First-principles data

Task: estimate the r2SCAN+rVV10 result for zirconia(111) (Fm-3m) with an Ir4Si5(100) (P21/m) overlayer (remark: this method failed a lab check: work of separation).
Answer: interfacial work of separation 1.61 J m-2